Calculated properties

orthorhombic MgSiAsP (space group I212121, No. 24) by DFT-r2SCAN => computed band gap 1.56 eV
monoclinic LiNa2SbSeS3 (space group Cm, No. 8) by DFT-r2SCAN => average electron effective mass 0.84 m₀
rhombohedral SrLaAsS (space group R3m, No. 160), sheared by +3.6% between the [11-20] and [0001] axes by DFT-PBEsol (remark: without LO-TO splitting) => maximum zone-center phonon frequency (no LO-TO splitting) 211 1/cm
TlInTi2O7 (space group C2) by DFT-r2SCAN => volume per atom 14.1 Å^3/atom
Bi3SbTe4I4 (space group P3m1) by MS1 (remark: doubtful: it includes the strain energy of another functional's geometry) => enthalpy of formation -0.34 eV per atom
AgCuAl2O4 (space group P-6m2) by TASK => computed band gap 1.66 eV
Mn8N (space group Fm-3m) by HISS => electronic density of states near the Fermi level (within about 0.2 eV) 0.423 states/eV per atom, spin polarization ratio near the Fermi energy -50.15 %, maximum spin magnetic moment on a single atom 4.537 μB
H4NF (space group P-43m), +1.5% shear strain between [110] and [001] by SCAN0 => computed band gap 10.17 eV
orthorhombic KAlSeTe (space group I212121, No. 24) by DFT-r2SCAN => average electron effective mass 0.28 m₀
Sc3Sn (space group P63/mmc) by MVS => computed band gap 0.00 eV
Na2TeBr4I2 (space group C2/m) by DFT (LDA) => computed band gap 1.42 eV
orthorhombic NaLi2F3 (space group Immm, No. 71) by DFT-PBEsol (remark: doubtful) => hole conductivity effective mass (directional harmonic mean) 2.327 m₀